DFT results

Ta<sub>3</sub>AlSi<sub>2</sub>C<sub>5</sub> in No. 8 / RPBE / ΔH<sub>f</sub> 0.09 eV per atom
Ga3AsN2 in Cmc21 / PET-OMat-S (machine-learned potential) / ΔH<sub>f</sub> -0.28 eV per atom
ordered In<sub>0.4</sub>Ga<sub>0.4</sub>Al<sub>0.2</sub>P<sub>0.4</sub>As<sub>0.6</sub> in No. 8 / DFT-r2SCAN / ΔH<sub>f</sub> -0.46 eV per atom
WMoO5 in Amm2 / vdW-DF2 (remark: doubtful: it includes the strain energy of another functional's geometry) / ΔH<sub>f</sub> -2.25 eV per atom